Computed values

We ran vdW-DF-cx on a substitutional Au impurity at the Zn site in YPdZn (P31m) (1-in-9 replacement) (remark: doubtful: it includes the strain energy of another functional's geometry) and found that its substitution energy is -0.40 eV. We ran HSE06 on a (100)-oriented surface of YFe4As2 (P42/mnm) (7.1-Å-thick slab) and found that its density of states within about 0.2 eV of the Fermi level is 0.311 states/eV per atom, its spin polarisation near the Fermi level is -37.04 % and its largest spin moment on one atom is 2.944 μB. We ran r²SCAN+D3(BJ) on neutral In on the P site (site 5 of 6) in In2Ga2P3As (P3m1) (48-site supercell) (remark: doubtful) and found that its net spin moment of the cell is 0.209 μB and its largest spin moment on one atom is 0.028 μB. When InAl2N3 (R3) is calculated with BLYP, the calculated widest gap near the Fermi level is 2.118 eV and the calculated gap between filled and empty levels is 2.118 eV. When Cu substituting for Pt in Ru2PtGa4 (I4/mmm) (1 in 4) is calculated with PBEsol, the density of states within about 0.4 eV of the Fermi level is 0.394 states/eV per atom. When TiCoGa2 (Cmcm) is calculated with MACE-MPA-0 (machine-learned potential), the formation energy is -0.42 eV/atom. When a (001) film of MnSi2 (thickness ~15 Å, Au replacing the outermost Si atoms) is calculated with HSEsol, the density of states within about 0.2 eV of the Fermi level is 0.296 states/eV per atom, the spin polarisation near the Fermi level is 2.63 % and the largest spin moment on one atom is 3.325 μB. When Ti2Fe3Pt4 (C2/m) is calculated with MACE-MPA-0 (machine-learned potential), the volume is 14.5 Å³/atom. We ran BEEF-vdW on a (11-20) film of PdAgSn2 (roughly 10 angstroms thick) and found that its work function is 4.61 eV. We ran MGGAC on a (100)-oriented surface of LiCdPSe4 (I-4) (12.4-Å-thick slab) and found that its electron affinity is 3.82 eV. We ran HSE06 on neutral Ir on the Ni site (5-fold site) in La2Ni3IrGe4 (P4mm) (relative to the pure elements, supercell of 30 atoms) (remark: doubtful: it includes the strain energy of another functional's geometry) and found that its formation energy is -0.46 eV. When a (110)-oriented surface of V9Mo2 (C2/m) (4.0-Å-thick slab) is calculated with HISS, the work function is 3.88 eV. We ran PBEsol on Mg3PdAl3Ge2 (P-62m) and found that its volume is 17.5 Å³/atom. When Cu2HgGeS4 (Fmm2) is calculated with HSE06, the calculated band gap is 1.15 eV. Experiment gives Cu2HgGeS4 (high-temperature orthorhombic, Pmn21) a band gap of 1.6 eV. We ran PBEsol on pyrochlore Eu2Sn2O7 and found that its density of states within about 0.4 eV of the Fermi level is 0.801 states/eV per atom, its spin polarisation near the Fermi level is 99.87 % and its largest spin moment on one atom is 6.068 μB. We ran LDA on a (11-20)-oriented surface of V4GaGeC2 (P-6m2) (7.3-Å-thick slab) and found that its density of states within about 0.2 eV of the Fermi level is 0.845 states/eV per atom.